Calculated properties

BaMg2AuGa (I4mm) by DFT-r2SCAN → number of electrons in occupied 5p states per Ba atom 6.0, centroid of the occupied Ba 5p PDOS (EF = 0) -13.71 eV, number of electrons in occupied 5d states per Au atom 9.8, centroid of the occupied Au 5d PDOS (EF = 0) -4.71 eV, number of electrons in occupied 4s states per Ga atom 1.7, centroid of the occupied Ga 4s PDOS (EF = 0) -5.90 eV
La4GaBiN (Cmcm) by r²SCAN+rVV10 → number of electrons in occupied 5d states per La atom 1.9, centroid of the occupied La 5d PDOS (EF = 0) -2.19 eV, number of electrons in occupied 4f states per La atom 0.2, centroid of the occupied La 4f PDOS (EF = 0) -2.09 eV, number of electrons in occupied 4s states per Ga atom 1.2, centroid of the occupied Ga 4s PDOS (EF = 0) -5.79 eV